First-principles data

r2SCAN ΔSCF predicts that a Zn atom (neighbours O at 1.90, 1.93, 1.98 and 2.03 Å; nearest metal Ga at 2.99 Å; 2.45 Å from the defect) at interstitial H (charge +1; as a hydroxyl; nearest metals Ga at 2.3 Å, Zn at 2.5 Å, Zn at 2.5 Å, In at 2.6 Å and Zn at 2.7 Å) in amorphous InGaZnO4 (remark: not checked against measurements; a learned potential made the glass; without the cell's charged background, about 0.2 eV higher per unit of positive charge) has a Zn 2p XPS binding energy shift vs. the mean over Zn atoms in the defect-free film of 0.04 eV.